Calculated properties

Sr2H2IBr (P4mm) by r²SCAN+rVV10 => change of the mean refractive index with pressure 23.72 10⁻³ per GPa, largest stress-optic coefficient 8.15 per TPa, largest acousto-optic figure of merit for longitudinal sound 37.8 10⁻¹⁵ s³/kg, largest Brillouin figure n⁷p²/ρv 299.5 10⁻⁹ m² s/kg
RbCl3 (I4/mcm) by r²SCAN => change of the mean refractive index with pressure 77.40 10⁻³ per GPa, largest acousto-optic figure of merit for longitudinal sound 282.44 10⁻¹⁵ s³/kg, largest Brillouin figure n⁷p²/ρv 4973.7 10⁻⁹ m² s/kg
SrCuSF (Cmme) by r²SCAN => change of the mean refractive index with pressure 10.31 10⁻³ per GPa, largest stress-optic coefficient 24.9 per TPa, largest acousto-optic figure of merit for longitudinal sound 23.2 10⁻¹⁵ s³/kg
RbNaS (P4/nmm) by r²SCAN+rVV10 => change of the mean refractive index with pressure 5.34 10⁻³ per GPa, largest stress-optic coefficient 9 per TPa, largest acousto-optic figure of merit for longitudinal sound 2.10 10⁻¹⁵ s³/kg, largest Brillouin figure n⁷p²/ρv 65.9 10⁻⁹ m² s/kg
CdBr2F8 (P4/mcc) by r²SCAN+rVV10 => change of the mean refractive index with pressure 18.05 10⁻³ per GPa, largest stress-optic coefficient 12.6 per TPa, largest acousto-optic figure of merit for longitudinal sound 10.03 10⁻¹⁵ s³/kg, largest Brillouin figure n⁷p²/ρv 168.9 10⁻⁹ m² s/kg
Sb3AsO6 (P-1) by r²SCAN+rVV10 => change of the mean refractive index with pressure 45.03 10⁻³ per GPa, largest stress-optic coefficient 22.63 per TPa, largest acousto-optic figure of merit for longitudinal sound 83.3 10⁻¹⁵ s³/kg, largest Brillouin figure n⁷p²/ρv 1209.4 10⁻⁹ m² s/kg
K2SnGeH6 (Pm) by r²SCAN+rVV10 => change of the mean refractive index with pressure 82.93 10⁻³ per GPa, largest stress-optic coefficient 54.57 per TPa, largest acousto-optic figure of merit for longitudinal sound 209.22 10⁻¹⁵ s³/kg, largest Brillouin figure n⁷p²/ρv 2605 10⁻⁹ m² s/kg
Cs3AuI2 (P-3m1) by r²SCAN => change of the mean refractive index with pressure 60.79 10⁻³ per GPa, largest stress-optic coefficient 45 per TPa, largest acousto-optic figure of merit for longitudinal sound 87.6 10⁻¹⁵ s³/kg
ZnBeSe2 (I-42d) by r²SCAN => change of the mean refractive index with pressure 1.33 10⁻³ per GPa, largest stress-optic coefficient 14.9 per TPa, largest acousto-optic figure of merit for longitudinal sound 1.61 10⁻¹⁵ s³/kg
KNaMo2O7 (P2_1) by r²SCAN+rVV10 => change of the mean refractive index with pressure 18.35 10⁻³ per GPa, largest stress-optic coefficient 25.3 per TPa, largest acousto-optic figure of merit for longitudinal sound 61.5 10⁻¹⁵ s³/kg, largest Brillouin figure n⁷p²/ρv 1195.5 10⁻⁹ m² s/kg
LaPSeS3 (P21/c) by r²SCAN+rVV10 => change of the mean refractive index with pressure 41.59 10⁻³ per GPa, largest stress-optic coefficient 21.18 per TPa, largest acousto-optic figure of merit for longitudinal sound 98.76 10⁻¹⁵ s³/kg, largest Brillouin figure n⁷p²/ρv 1797 10⁻⁹ m² s/kg
CaTeCl6 (R-3) by r²SCAN+rVV10 => change of the mean refractive index with pressure 32.23 10⁻³ per GPa, largest stress-optic coefficient 12.6 per TPa, largest acousto-optic figure of merit for longitudinal sound 29.18 10⁻¹⁵ s³/kg, largest Brillouin figure n⁷p²/ρv 722.5 10⁻⁹ m² s/kg
BiPO4 (P21/m) by r²SCAN+rVV10 => change of the mean refractive index with pressure 9.16 10⁻³ per GPa, largest stress-optic coefficient 26.5 per TPa, largest acousto-optic figure of merit for longitudinal sound 30.32 10⁻¹⁵ s³/kg, largest Brillouin figure n⁷p²/ρv 373.8 10⁻⁹ m² s/kg
Ba2PCl (R-3m) by r²SCAN+rVV10 => change of the mean refractive index with pressure 33.94 10⁻³ per GPa, largest stress-optic coefficient 21.26 per TPa, largest acousto-optic figure of merit for longitudinal sound 84.3 10⁻¹⁵ s³/kg, largest Brillouin figure n⁷p²/ρv 1227.4 10⁻⁹ m² s/kg
CsGaSe2-mC16 by r²SCAN+rVV10 => change of the mean refractive index with pressure 59.29 10⁻³ per GPa, largest acousto-optic figure of merit for longitudinal sound 130.13 10⁻¹⁵ s³/kg, largest Brillouin figure n⁷p²/ρv 926.8 10⁻⁹ m² s/kg
Tl4SiS4 (Cc) by r²SCAN+rVV10 => change of the mean refractive index with pressure 94.45 10⁻³ per GPa, largest stress-optic coefficient 85.82 per TPa, largest acousto-optic figure of merit for longitudinal sound 452.4 10⁻¹⁵ s³/kg, largest Brillouin figure n⁷p²/ρv 3342.9 10⁻⁹ m² s/kg
SrI2 (Pnma) by r²SCAN+rVV10 => change of the mean refractive index with pressure 59.63 10⁻³ per GPa, largest stress-optic coefficient 12.9 per TPa, largest acousto-optic figure of merit for longitudinal sound 124.11 10⁻¹⁵ s³/kg, largest Brillouin figure n⁷p²/ρv 617.5 10⁻⁹ m² s/kg
scheelite-type AgTcO4 (I41/a) by r²SCAN+rVV10 => change of the mean refractive index with pressure 47.41 10⁻³ per GPa, largest stress-optic coefficient 42.65 per TPa, largest acousto-optic figure of merit for longitudinal sound 199 10⁻¹⁵ s³/kg, largest Brillouin figure n⁷p²/ρv 4897.7 10⁻⁹ m² s/kg
Rb2Mo2O7 (P2_1/c) by r²SCAN+rVV10 => change of the mean refractive index with pressure 18.99 10⁻³ per GPa, largest stress-optic coefficient 26.1 per TPa, largest acousto-optic figure of merit for longitudinal sound 50.87 10⁻¹⁵ s³/kg, largest Brillouin figure n⁷p²/ρv 546.9 10⁻⁹ m² s/kg
ordered Cs2Te0.5S2.5 (Cm) by r²SCAN+rVV10 => change of the mean refractive index with pressure 74.75 10⁻³ per GPa, largest stress-optic coefficient 49.3 per TPa, largest acousto-optic figure of merit for longitudinal sound 149.5 10⁻¹⁵ s³/kg, largest Brillouin figure n⁷p²/ρv 2104.4 10⁻⁹ m² s/kg
Cs2LiAlAs2 (Ibam) by r²SCAN+rVV10 => change of the mean refractive index with pressure 24.10 10⁻³ per GPa, largest stress-optic coefficient 25.48 per TPa, largest acousto-optic figure of merit for longitudinal sound 44.8 10⁻¹⁵ s³/kg, largest Brillouin figure n⁷p²/ρv 622.4 10⁻⁹ m² s/kg
Cs2InCl4 (C2/m) by r²SCAN+rVV10 => change of the mean refractive index with pressure 87.01 10⁻³ per GPa, largest acousto-optic figure of merit for longitudinal sound 691.4 10⁻¹⁵ s³/kg, largest Brillouin figure n⁷p²/ρv 6456 10⁻⁹ m² s/kg
BaAl2Se4 (P4/nbm) by r²SCAN+rVV10 => change of the mean refractive index with pressure 25.95 10⁻³ per GPa, largest stress-optic coefficient 18.15 per TPa, largest acousto-optic figure of merit for longitudinal sound 29.1 10⁻¹⁵ s³/kg, largest Brillouin figure n⁷p²/ρv 590.2 10⁻⁹ m² s/kg
TlAu(SO4)2 (C2/m) by r²SCAN+rVV10 => change of the mean refractive index with pressure 33.70 10⁻³ per GPa, largest stress-optic coefficient 48.02 per TPa, largest acousto-optic figure of merit for longitudinal sound 94.7 10⁻¹⁵ s³/kg, largest Brillouin figure n⁷p²/ρv 1580.8 10⁻⁹ m² s/kg